Computed values

Calculations on La2Ru3CoAl4 (P-4m2) with PET-OMat-S (machine-learned potential) yield a G_H of 30.30 GPa, an aggregate Young's modulus Y (VRH) of 82.38 GPa, an elastic stiffness constant C11 of 145.0 GPa, an elastic stiffness constant C12 of 97.99 GPa, an elastic stiffness constant C13 of 65.38 GPa and an elastic stiffness constant C33 of 138.3 GPa.

Calculations on InCuSe (R-3m) with r²SCAN yield a ΔH_f of 0.0 eV atom⁻¹.